DFT results

Task: estimate the PBEsol ΔSCF on r2SCAN+rVV10 geometries result for a Si atom (in C6H16NSi; bonded to N and 2 C, and to O of the surface) of the adsorbed product of the step O-H* + SiMe3(NEt2) → O-SiMe2(NEt2)* + CH4 on am-SiO2 with a surface OH concentration of 4.1 per nm² (coverage 0.69 per nm²) (remark: not checked against measurements; one small patch, and a learned potential made the glass; the surface is metastable, as it has a lower form; the product may have lower forms).
Answer: core-level Si 2p3/2 binding-energy shift (relative to Si bonded to N and 3 C in gaseous SiMe3(NEt2)) 1.10 eV

Q: What does PBEsol ΔSCF on r2SCAN+rVV10 geometries give for a Si atom (bonded to 3 H and N, and to O of the surface) of intact adsorbed trisilylamine on bare amorphous InGaZnO4 (coverage 0.86 per nm²) (remark: not checked against measurements; one small patch, and a learned potential made the glass; at best metastable, as a reacted form is lower)?
A: The Si 2p3/2 core-electron binding energy shift (ΔCEBE) relative to Si attached to 3 H and N in an isolated SiH3(NSi2H6) molecule is -0.49 eV.

Task: estimate the PBEsol ΔSCF on r2SCAN+rVV10 geometries result for a Si atom (bonded to H and N, and to 2 Ni of the surface) of intact adsorbed SiH3(NiPr2) on bare NiAl (110) substrate (coverage 1.08 per nm²) (remark: not checked against measurements; partly dissociated, with a bond stretched by over 18%).
Answer: Si 2p3/2 binding energy plus the adsorbate-free surface's work function, minus the 2p3/2 binding energy of Si bonded to 3 H and N in gaseous SiH3(NiPr2) -1.12 eV

Q: What does r2SCAN ΔSCF on r2SCAN+rVV10 geometries give for a Si atom (in C3H9Si; bonded to 3 C, and to Si of the surface) of reacted SiMe3(NHSiMe3) (split into C3H9Si (on Si) and C3H10NSi (on Si)) on bare Si(100), with buckled dimers (p(2×2)) (coverage 0.85 per nm²) (remark: not checked against measurements; other products may be lower)?
A: The core-level Si 2p3/2 binding-energy shift (relative to Si bonded to N and 3 C in gaseous SiMe3(NHSiMe3)) is -1.03 eV, the initial-state part of the Si 2p3/2 shift (relative to Si bonded to N and 3 C in gaseous SiMe3(NHSiMe3)) is 0.97 eV and the final-state (screening) part of the Si 2p3/2 shift (relative to Si bonded to N and 3 C in gaseous SiMe3(NHSiMe3)) is -2.00 eV.

Q: What does RPBE ΔSCF on r2SCAN+rVV10 geometries give for a Si atom (in H9NSi3; bonded to 2 H and N, and to N of the surface) of reacted trisilylamine (rearranged) on bare TiN (100) substrate (coverage 0.86 per nm²) (remark: not checked against measurements; other products may be lower)?
A: The Si 2p3/2 binding energy plus the adsorbate-free surface's work function, minus the 2p3/2 binding energy of Si bonded to 3 H and N in gaseous SiH3(NSi2H6) is -2.70 eV.

Task: estimate the PBEsol ΔSCF on r2SCAN+rVV10 geometries result for a Si atom (in C4H12NSi; bonded to N and 2 C, and to O of the surface) of reacted SiMe2(NMe2)2 (split into C4H12NSi (on Hf and O) and C2H6N (on Hf)) on pristine monoclinic HfO2(-111) (coverage 0.76 per nm²) (remark: not checked against measurements; other products may be lower).
Answer: Si 2p3/2 core-level shift (CLS) referenced to Si with 2 N and 2 C bonded neighbours in an isolated SiMe2(NMe2)2 molecule 0.79 eV

Q: What does r2SCAN ΔSCF on r2SCAN+rVV10 geometries give for a Si atom (in F3Si; bonded to 3 F, and to Ru of the surface) of reacted SiF4 (split into F3Si (on Ru) and F (on Al and Ru)) on bare RuAl (110) substrate (coverage 1.00 per nm²) (remark: not checked against measurements; other products may be lower)?
A: The E_B(Si 2p3/2) + Φ(adsorbate-free surface) − E_B(Si 2p3/2 of Si bonded to 4 F in gas-phase SiF4) is -5.77 eV, the initial-state contribution to ΔCEBE(Si 2p3/2) w.r.t. Si bonded to 4 F in an isolated SiF4 molecule, with the work function φ of the adsorbate-free slab added is -1.89 eV and the screening contribution ΔE_scr to the Si 2p3/2 XPS shift from Si with 4 F nearest neighbours in SiF4 vapour, after adding the surface's pre-adsorption work function is -3.88 eV.

Task: estimate the HSE06 ΔSCF on r2SCAN+rVV10 geometries result for a Si atom (bonded to H and 3 N) of intact adsorbed SiH(NMe2)3 on am-Al2O3 with a surface F concentration of 7.2 at./nm² (coverage 0.90 per nm²) (remark: not checked against measurements; one small patch, and a learned potential made the glass; the surface is metastable, as it has a lower form).
Answer: core-level Si 2p3/2 binding-energy shift (relative to Si bonded to H and 3 N in gaseous SiH(NMe2)3) 1.54 eV

Q: What does r2SCAN ΔSCF on r2SCAN+rVV10 geometries give for a Si atom (in ClH2Si; bonded to 2 H and Cl, and to O of the surface) of reacted SiH2Cl2 (split into ClH2Si (on O and Zr) and Cl (on Zr)) on pristine monoclinic ZrO2(-111) (coverage 0.75 per nm²) (remark: not checked against measurements; other products may be lower)?
A: The Si 2p3/2 BE shift relative to gas-phase SiH2Cl2 (Si bonded to 2 H and 2 Cl) is -1.59 eV, the ΔE_initial(Si 2p3/2) relative to Si bonded to 2 H and 2 Cl in SiH2Cl2(g) is -0.32 eV and the relaxation part of the Si 2p3/2 XPS chemical shift relative to silicon bonded to 2 hydrogen and 2 chlorine atoms in gas-phase SiH2Cl2 is -1.27 eV.

Q: What does PBEsol ΔSCF on r2SCAN+rVV10 geometries give for a Si atom (in SiH; bonded to H, and to 4 Mo of the surface) of reacted SiHCl3 (split into SiH (on Mo) and 3 × Cl (on Mo)) on Mo(110) (clean surface) (coverage 0.89 per nm²) (remark: not checked against measurements; other products may be lower)?
A: The Si 2p3/2 core-electron binding energy shift (ΔCEBE) relative to Si attached to H and 3 Cl in an isolated SiHCl3 molecule, after adding the adsorbate-free slab's work function is -5.73 eV.

Task: estimate the PBEsol ΔSCF on r2SCAN+rVV10 geometries result for a Si atom (in SiH2; bonded to 2 H, and to 4 Cu of the surface) of reacted SiH4 (split into SiH2 (on Cu) and 2 × H (on Cu)) on Cu(100) (clean surface) (coverage 0.99 per nm²) (remark: not checked against measurements; other products may be lower).
Answer: E_B(Si 2p3/2) + Φ(adsorbate-free surface) − E_B(Si 2p3/2 of Si bonded to 4 H in gas-phase SiH4) -2.31 eV

Task: estimate the PBEsol ΔSCF on r2SCAN+rVV10 geometries result for a Si atom (in C3H9Si; bonded to 3 C, and to O of the surface) of the adsorbed product of the step O-H* + SiMe3(NMe2) → O-SiMe3* + HNMe2 on (111) facet of In2O3 in the bixbyite structure, hydroxylated to 3.4 bridging OH per nm² (coverage 0.56 per nm²) (remark: not checked against measurements; the product may have lower forms).
Answer: Si 2p3/2 CLS (reference: Si bonded to N and 3 C in SiMe3(NMe2) vapor) -1.04 eV

Q: What does RPBE ΔSCF on r2SCAN+rVV10 geometries give for a Si atom (in Cl2Si; bonded to 2 Cl, and to 3 Rh of the surface) of reacted SiH2Cl2 (split into Cl2Si (on Rh) and 2 × H (on Rh)) on Rh(111) (clean surface) (coverage 1.01 per nm²) (remark: not checked against measurements; other products may be lower)?
A: The Si 2p3/2 CLS (reference: Si bonded to 2 H and 2 Cl in SiH2Cl2 gas, adsorbate-free surface WF added) is -3.31 eV.

Task: estimate the PBEsol ΔSCF on r2SCAN+rVV10 geometries result for a Si atom (in C3H9Si; bonded to 3 C, and to O of the surface) of reacted SiHMe3 (split into C3H9Si (on O) and H (on Ru)) on (0001) face of ruthenium with 25% of its hcp hollows filled by oxygen in a 2×2 superstructure (coverage 0.99 per nm²) (remark: not checked against measurements; other products may be lower).
Answer: core-level Si 2p3/2 binding-energy shift (relative to Si bonded to H and 3 C in gaseous SiHMe3, after adding the adsorbate-free surface's work function) 0.06 eV

Q: What does PBEsol ΔSCF on r2SCAN+rVV10 geometries give for a Si atom (in C4H12NSi; bonded to 2 H and N, and to N of the surface) of the adsorbed product of the step N-H* + SiH2(NHtBu)2 → N-SiH2(NHtBu)* + tBuNH2 on β-Si3N4(0001) termination carrying 6.0 NH2 + 6.0 NH per nm² (coverage 0.67 per nm²) (remark: not checked against measurements; the product may have lower forms)?
A: The core-level Si 2p3/2 binding-energy shift (relative to Si bonded to 2 H and 2 N in gaseous SiH2(NHtBu)2) is -1.18 eV.

Q: What does r2SCAN ΔSCF on r2SCAN+rVV10 geometries give for a Si atom (in SiH3; bonded to 3 H, and to 3 Co of the surface) of reacted SiH4 (split into SiH3 (on Co) and H (on Co)) on bare Co(0001) (coverage 1.19 per nm²) (remark: not checked against measurements; other products may be lower)?
A: The E_B(Si 2p3/2) + Φ(adsorbate-free surface) − E_B(Si 2p3/2 of Si bonded to 4 H in gas-phase SiH4) is -2.43 eV, the initial-state contribution to ΔCEBE(Si 2p3/2) w.r.t. Si bonded to 4 H in an isolated SiH4 molecule, with the work function φ of the adsorbate-free slab added is 1.37 eV and the screening contribution ΔE_scr to the Si 2p3/2 XPS shift from Si with 4 H nearest neighbours in SiH4 vapour, after adding the surface's pre-adsorption work function is -3.80 eV.

Task: estimate the PBEsol ΔSCF on r2SCAN+rVV10 geometries result for a Si atom (in SiH3; bonded to 3 H, and to N of the surface) of reacted SiH4 (split into SiH3 (on N) and H (on Al)) on bare AlN (10-10) substrate (coverage 1.08 per nm²) (remark: not checked against measurements; other products may be lower).
Answer: Si 2p3/2 binding energy shift relative to Si bonded to 4 H in gas-phase SiH4 -0.88 eV

Task: estimate the r2SCAN ΔSCF on r2SCAN+rVV10 geometries result for a Si atom (in Cl2Si; bonded to 2 Cl, and to Si and Ge of the surface) of reacted SiCl2 (inserted into a surface Ge-Si bond) on hydrogen-passivated Si0.5Ge0.5(100)-2×1 surface (one H on each dimer atom) (coverage 0.82 per nm²) (remark: not checked against measurements; one random arrangement of the alloy; other products may be lower).
Answer: Si 2p3/2 binding energy shift relative to Si bonded to 2 Cl in gas-phase SiCl2 -3.32 eV, Si 2p3/2 binding-energy shift excluding final-state relaxation, relative to Si coordinated to 2 Cl in gaseous SiCl2 -0.41 eV and screening contribution to the Si 2p3/2 binding energy shift with respect to Si bound to 2 Cl atoms in gaseous SiCl2 -2.91 eV

Q: What does PBEsol ΔSCF on r2SCAN+rVV10 geometries give for a Si atom (in H7NSi3; bonded to 3 H and N) of reacted trisilylamine (split into H7NSi3 (on Co and Si), H (on Co) and H (on Co and Si)) on pristine CoSi2(111) terminated by a complete Si–Co–Si triple layer (coverage 0.91 per nm²) (remark: not checked against measurements; other products may be lower)?
A: The Si 2p3/2 binding energy plus the adsorbate-free surface's work function, minus the 2p3/2 binding energy of Si bonded to 3 H and N in gaseous SiH3(NSi2H6) is -0.91 eV.